According to PBE, trigonal ordered Na0.5Li0.5Te0.25Se0.75 (P3m1) (1 GPa) has a lattice constant a of 4.500 Å, a lattice constant c of 10.74 Å, a density of 3.742 g/cm³, a mean distance to the nearest neighbour of 2.727 Å, a shortest distance from Na to its first shell of neighbours of 2.864 Å and a longest distance from Na to its first shell of neighbours of 3.009 Å.

According to PBE, hexagonal Ni6GaSn (P-6m2) (+3.6% (0001) biaxial strain, out-of-plane dimension fixed) has an energy relative to the unstrained cell of 33.45 meV/atom and a mean in-plane stress, positive in tension of 11.44 GPa.

At the PBE level, Ge2HfZrO6 (P4/mmm) shows a density of 6.095 g/cm³, a mean distance to the nearest neighbour of 2.221 Å, a lattice constant a of 4.113 Å, a lattice constant c of 8.229 Å and a mean distance from the Zr site to its 6 nearest neighbours of 2.061 Å.

According to PBE, rhombohedral HfSi4C5 (R3m) has a theoretical band gap of 1.05 eV.

At the PBE+U level, tetragonal Mn4Al6WO16 (I-4) shows a formation energy of -2.81 eV/atom.

At the r2SCAN level, hexagonal ScNi6AsP3 (P-6m2) (+2.4% uniaxial deformation along [0001], cell otherwise fixed) shows a density of states within about 0.4 eV of the Fermi level of 0.531 states/eV per atom.

According to PET-OMat-S (machine-learned potential), monoclinic ZrTa3C4 (C2/m) has a bulk modulus of 286 GPa.

At the SevenNet-0+D3(BJ) (machine-learned potential) level, rhombohedral ordered Sn0.125Si0.875C (R3m) (+2.4% shear deformation between [0001] and [1-100]) shows an energy relative to the unstrained cell of 1.926 meV/atom and a shear stress of 2.343 GPa.